Computed values

RPBE predicts that an N-terminated rock-salt TiN(111) barrier layer of 15 atomic planes between fcc Rh(111) leads (bottom-to-top order, 9:7:9 commensurate interface supercell (surface cells per layer), max. strain 1.2%, layer-to-layer twist of close-packed rows 19°, then 19°, top electrode twinned with respect to the bottom one) (remark: the same calculation in r2SCAN missed its lab check; an idealized interface) has an adhesion energy per unit area at the upper Rh/TiN interface of 1.25 J m⁻².

DFT (r2SCAN) predicts that the C11b MoSi2(110) / 1 atomic plane of rock-salt TiN(001) / C11b MoSi2(110) junction (stacking sequence from the bottom, 6:12:6 surface-cell match, coherency strain at most 2.5%, relative azimuthal rotation of close-packed rows between neighbours 3° then 3°) (remark: this method missed its lab check; an idealized interface; a layer is distorted or partly rebuilt) has an adhesive work between TiN and the MoSi₂ above it of 1.82 J m⁻².

RPBE predicts that the bcc Mo(110) / Si-terminated fluorite CoSi2(111) junction (stacking from bottom to top, 15:8 coincidence cell, strain ≤ 2.4%, close-packed rows rotated by 5° from one crystal to the next) (remark: the same calculation in r2SCAN missed its lab check; an idealized interface; a layer is distorted or partly rebuilt) has a W_adh, CoSi₂ on Mo of 3.07 J m⁻².

DFT (r2SCAN) gives the CsCl-type NiAl(110) / 4 atomic planes of bcc Mo(110) / CsCl-type NiAl(110) junction (stacking sequence from the bottom, 4:6:4 surface-cell match, coherency strain at most 2.5%, relative azimuthal rotation of close-packed rows between neighbours 16° then 16°) (remark: this method missed its lab check; an idealized interface) a Dupré work of adhesion WA between Mo and the NiAl on top of it of 3.75 J m⁻².

RPBE gives the fcc Cu(111) / Pmmn Cu3Al(100) junction (stacking listed from the bottom, 4:1 coincidence supercell, up to 1.1% strain, close-packed rows aligned) (remark: the same calculation in r2SCAN missed its lab check; an idealized interface) a W_adh, Cu₃Al on Cu of 2.24 J m⁻².

DFT-PBEsol predicts that the fcc Ir(111) / C40 VSi2(0001) junction (listed from the bottom up, matched at 3:1 surface cells, strained by up to 2%, close-packed rows parallel) (remark: the same calculation in r2SCAN missed its lab check; an idealized interface) has a W_adh, VSi₂ on Ir of 5.29 J m⁻².

RPBE gives the bcc Mo(001) / Ru-terminated CsCl-type RuAl(001) junction (lowest layer listed first, strain within 2.8%, close-packed rows parallel) (remark: the same calculation in r2SCAN missed its lab check; an idealized interface) a W_adh, RuAl on Mo of 6.20 J m⁻².

RPBE predicts that the Mo-terminated A15 Mo3Si(001) / 4 atomic planes of hcp Ru(0001) / Mo-terminated A15 Mo3Si(001) junction (stacking sequence from the bottom, 4:15:4 surface-cell match, coherency strain at most 1.4%, relative azimuthal rotation of close-packed rows between neighbours 14° then 14°) (remark: the same calculation in r2SCAN missed its lab check; an idealized interface) has a Dupré work of adhesion WA between Ru and the Mo₃Si on top of it of 3.07 J m⁻².

DFT (r2SCAN) predicts that the fcc Rh(111) / 7 atomic planes of Ta-terminated WC-type TaN(0001) / fcc Rh(111) junction (bottom-to-top order, 16:13:16 commensurate interface supercell (surface cells per layer), max. strain 1%, layer-to-layer twist of close-packed rows 14°, then 14°, top electrode twinned with respect to the bottom one) (remark: this method missed its lab check; an idealized interface; it has moments that may be an artifact) has an adhesion energy per unit area at the upper Rh/TaN interface of 5.75 J m⁻².

RPBE gives the fcc Cu(111) / L12 Zr3Al(111) junction (stacking from bottom to top, 19:3 coincidence cell, strain ≤ 1.4%, close-packed rows rotated by 7° from one crystal to the next) (remark: the same calculation in r2SCAN missed its lab check; an idealized interface) a W_adh, Zr₃Al on Cu of 2.51 J m⁻².

DFT (r2SCAN) gives the fcc Ir(111) / 1 atomic plane of hcp Ru(0001) / fcc Ir(111) junction (listed from the bottom up, strained by up to 0.4%, close-packed rows parallel, the two leads twinned) (remark: this method missed its lab check; an idealized interface) a Wad (Ru/upper Ir) of 5.71 J m⁻².

DFT-PBEsol gives the B1/fcc heterointerface with TiC(001) ∥ Rh(111) (stacking from bottom to top, 10:15 coincidence cell, strain ≤ 1%, close-packed rows rotated by 4° from one crystal to the next) (remark: the same calculation in r2SCAN missed its lab check; an idealized interface) a work of adhesion Wad of the TiC (lower)/Rh (upper) interface of 3.29 J m⁻².

DFT-PBEsol gives the Cu(111) (fcc)/LaSi₂(100) (ThSi₂-type) contact (stacking from bottom to top, 22:2 coincidence cell, strain ≤ 2.5%, close-packed rows rotated by 12° from one crystal to the next) (remark: the same calculation in r2SCAN missed its lab check; an idealized interface) a W_adh, LaSi₂ on Cu of 2.15 J m⁻².

DFT (r2SCAN) predicts that the coincidence interface of Ru(0001) with β-Si3N4(0001) (25:3 lattice match, 30° rotation, strains of 2.6% and 2.6% in Si₃N₄) (remark: this method missed its lab check; an idealized interface) has a W_adh of 2.63 J m⁻².

RPBE predicts that the bcc Ta(110) / MnP-type NiSi(010) junction (stacking from bottom to top, 11:3 coincidence cell, strain ≤ 0.8%, close-packed rows rotated by 7° from one crystal to the next) (remark: the same calculation in r2SCAN missed its lab check; an idealized interface; a lower structure may exist) has a W_adh, NiSi on Ta of 3.46 J m⁻².

RPBE gives the bcc W(110) / C40 NbSi2(0001) junction (listed from the bottom up, matched at 11:4 surface cells, strained by up to 2.1%, each crystal's close-packed rows turned from the last one's by 11°) (remark: the same calculation in r2SCAN missed its lab check; an idealized interface) a W_adh, NbSi₂ on W of 3.90 J m⁻².

RPBE predicts that the junction of (111)-oriented fcc copper with (010)-oriented C2/m-phase Al₈Mo₃ (stacking from bottom to top, 16:1 coincidence cell, strain ≤ 2.9%, close-packed rows rotated by 1° from one crystal to the next) (remark: the same calculation in r2SCAN missed its lab check; an idealized interface) has a W_adh, Al₈Mo₃ on Cu of 2.39 J m⁻².

DFT (r2SCAN) predicts that the fcc Ir(111) / Os2Al3-type Ru2Al3(110) junction (listed from the bottom up, matched at 15:3 surface cells, strained by up to 2.1%, each crystal's close-packed rows turned from the last one's by 25°) (remark: this method missed its lab check; an idealized interface) has a W_adh, Ru₂Al₃ on Ir of 4.09 J m⁻².

RPBE gives the MnP-type NiSi(010) / CsCl-type IrAl(110) junction (stacking from bottom to top, 4:9 coincidence cell, strain ≤ 1.9%, close-packed rows rotated by 9° from one crystal to the next) (remark: the same calculation in r2SCAN missed its lab check; an idealized interface) a work of adhesion (W_adh) between the lower NiSi slab and the upper IrAl slab of 2.55 J m⁻².

DFT (r2SCAN) gives the fcc Ir(111) / 7 atomic planes of Ta-terminated WC-type TaN(0001) / fcc Ir(111) junction (bottom-to-top order, 16:13:16 commensurate interface supercell (surface cells per layer), max. strain 1.8%, layer-to-layer twist of close-packed rows 14°, then 14°, top electrode twinned with respect to the bottom one) (remark: this method missed its lab check; an idealized interface; it has moments that may be an artifact) an adhesion energy per unit area at the upper Ir/TaN interface of 6.02 J m⁻².

DFT (r2SCAN) gives the bcc-Mo(110)/ScAl(110) (CsCl structure) heterointerface (stacking from bottom to top, 9:4 coincidence cell, strain ≤ 0.4%, close-packed rows rotated by 19° from one crystal to the next) (remark: this method missed its lab check; an idealized interface) a W_adh, ScAl on Mo of 3.53 J m⁻².

RPBE gives the C54 TiSi2(001) / rock-salt TiN(001) junction (listed from the bottom up, matched at 7:15 surface cells, strained by up to 1.5%, each crystal's close-packed rows turned from the last one's by 2°, with a the shortest axis and c the longest) (remark: the same calculation in r2SCAN missed its lab check; an idealized interface; a lower structure may exist) a work of adhesion (W_adh) between the lower TiSi₂ slab and the upper TiN slab of 0.93 J m⁻².

RPBE predicts that the C40 TaSi2(0001) / 7 atomic planes of N-terminated rock-salt TiN(111) / C40 TaSi2(0001) junction (stacking sequence from the bottom, 3:7:3 surface-cell match, coherency strain at most 3%, relative azimuthal rotation of close-packed rows between neighbours 17° then 17°) (remark: the same calculation in r2SCAN missed its lab check; an idealized interface) has an adhesive work between TiN and the TaSi₂ above it of 2.13 J m⁻².

DFT-PBEsol gives the fcc Cu(111) / bcc W(110) junction (listed from the bottom up, matched at 9:7 surface cells, strained by up to 1.3%, each crystal's close-packed rows turned from the last one's by 7°) (remark: the same calculation in r2SCAN missed its lab check; an idealized interface) a work of adhesion between the lower Cu and the upper W of 4.06 J m⁻².

DFT (r2SCAN) predicts that the bcc Mo(110) / C11b WSi2(110) junction (listed from the bottom up, matched at 10:4 surface cells, strained by up to 0.7%, each crystal's close-packed rows turned from the last one's by 5°) (remark: this method missed its lab check; an idealized interface; a lower structure may exist) has a W_adh, WSi₂ on Mo of 4.48 J m⁻².

r²SCAN+rVV10 predicts that the bcc W(110) / one sheet of graphene / fcc Cu(111) junction (bottom first, surface-cell ratio 7:9:9, strained no more than 2.6%, each crystal rotated 6° then 0° from the previous one measured between close-packed rows, zigzag rows of the sheet) (remark: the same calculation in r2SCAN missed its lab check; an idealized interface) has a work of adhesion (between the lower W and the graphene) of 1.32 J/m² and a work of adhesion (between the graphene and the upper Cu) of 0.81 J/m².

r²SCAN+rVV10 gives the coincidence interface of Al3Sc(111) with two sheets of graphene (commensurate 3:16 surface cells, θ = 30°, ε(graphene) = 1.8%, 1.8%) (remark: the same calculation in r2SCAN missed its lab check; an idealized interface) a W_adh of 0.34 J m⁻².

DFT (r2SCAN) predicts that an N-terminated rock-salt TiN(111) barrier layer of 7 atomic planes between fcc Ir(111) leads (bottom-to-top order, 16:13:16 commensurate interface supercell (surface cells per layer), max. strain 0.5%, layer-to-layer twist of close-packed rows 14°, then 14°, top electrode twinned with respect to the bottom one) (remark: this method missed its lab check; an idealized interface; a lower structure may exist) has a Wad of the Ir(bottom)/TiN interface of 1.81 J m⁻² and an adhesion energy per unit area at the upper Ir/TiN interface of 1.82 J m⁻².

RPBE gives the bcc Mo(110)/TaN(111)/bcc Mo(110) junction with 15 atomic layers of Ta-terminated rock-salt TaN (stacking sequence from the bottom, 6:5:6 surface-cell match, coherency strain at most 0.9%, relative azimuthal rotation of close-packed rows between neighbours 19° then 19°) (remark: the same calculation in r2SCAN missed its lab check; an idealized interface; a layer is distorted or partly rebuilt) an adhesion energy per unit area at the upper Mo/TaN interface of 4.58 J m⁻².

RPBE predicts that the fcc Ir(111) / 1 atomic plane of bcc Ta(110) / fcc Ir(111) junction (bottom-up layer order, 6:5:6 surface meshes in the common cell, largest strain 0.9%, in-plane misorientation of close-packed rows 19° between layers 1 and 2 and 19° between layers 2 and 3, crystal axes of the two leads aligned) (remark: the same calculation in r2SCAN missed its lab check; an idealized interface) has a Wad (Ta/upper Ir) of 5.14 J m⁻².

DFT (r2SCAN) gives the B20 CoSi(001) / 7 atomic planes of N-terminated rock-salt TaN(111) / B20 CoSi(001) junction (stacking sequence from the bottom, 5:12:5 surface-cell match, coherency strain at most 2.7%, relative azimuthal rotation of close-packed rows between neighbours 7° then 7°) (remark: this method missed its lab check; an idealized interface; a layer is distorted or partly rebuilt; a lower structure may exist) a work of adhesion (between the lower CoSi and the TaN) of 0.55 J/m² and an adhesive work between TaN and the CoSi above it of 1.47 J m⁻².

DFT-PBEsol predicts that the fcc Cu(001) / Al-terminated L12 Al3Sc(001) junction (stacking from bottom to top, 13:5 coincidence cell, strain ≤ 0.1%, close-packed rows rotated by 15° from one crystal to the next) (remark: the same calculation in r2SCAN missed its lab check; an idealized interface) has a W_adh, Al₃Sc on Cu of 2.91 J m⁻².